r2SCAN+U gives distorted infinite-layer CaFeO₂ (1 0 1) an energy change upon NH₃ adsorption on a metal or metalloid ion of -0.91 eV. r2SCAN+U predicts that the (100) surface of GeVO4 in Cmmm has an energy change upon NH₃ adsorption on a metal or metalloid ion of -1.24 eV. r2SCAN gives Bi₂TeO₆ (1 3 1) in Cmce (remark: with the NH3 split) an energy change upon NH₃ adsorption on a metal or metalloid ion of -1.90 eV. r2SCAN gives the (1 1 1̄) surface of lead zirconium oxide (PbZrO₄) in P2/c (on: cation) an energy change upon NH₃ adsorption on a metal or metalloid ion of -1.62 eV. r2SCAN predicts that ordered Hf₀.₈₇₅Ti₀.₁₂₅O₂ (1 1 3̄) in P1̄ has an energy change upon NH₃ adsorption on a metal or metalloid ion of -1.53 eV. r2SCAN predicts that α-strontium monouranate (011̄2) has an energy change upon NH₃ adsorption on a metal or metalloid ion of -0.62 eV. r2SCAN predicts that the (1 3 1) surface of calcium magnesium oxide (Ca₅MgO₆) in C2/m has an energy change upon NH₃ adsorption on a metal or metalloid ion of -0.53 eV. r2SCAN+U predicts that the (011) surface of MgGe4V2O12 in P1 has an energy change upon NH₃ adsorption on a metal or metalloid ion of -1.06 eV. r2SCAN gives the (100) surface of Sr3CaO4 in Pm-3m (remark: with the NH3 split) an energy change upon NH₃ adsorption on a metal or metalloid ion of -0.61 eV. r2SCAN predicts that orthorhombic perovskite scandium orthoaluminate (1 2 1) has an energy change upon NH₃ adsorption on a metal or metalloid ion of -1.36 eV. r2SCAN gives the (0 0 1) surface of barium iron oxide (Ba₃Fe₂O₆) in I4/mmm an energy change upon NH₃ adsorption on a metal or metalloid ion of -0.43 eV. r2SCAN gives the (1 1 1) surface of gadolinium indium oxide (Gd₃InO₆) in Ia3̄ (on: cation) (remark: with the NH3 split) an energy change upon NH₃ adsorption on a metal or metalloid ion of -1.36 eV. r2SCAN gives inverse trirutile Cr₂WO₆ (1 1 0) (remark: with the NH3 split) an energy change upon NH₃ adsorption on a metal or metalloid ion of -2.09 eV. r2SCAN+U with 0 eV on Fe predicts that mullite-type Bi₂Fe₄O₉ (1 0 0) (on: cation, u: Fe 0) has an energy change upon NH₃ adsorption on a metal or metalloid ion of -0.72 eV. r2SCAN predicts that the (211) surface of Ho2Mn2O7 in Fd-3m has an energy change upon NH₃ adsorption on a metal or metalloid ion of -1.71 eV. r2SCAN+U predicts that the (0 1 0) surface of iron titanium trioxide (FeTiO₃) in P1̄ (on: cation) has an energy change upon NH₃ adsorption on a metal or metalloid ion of -1.33 eV.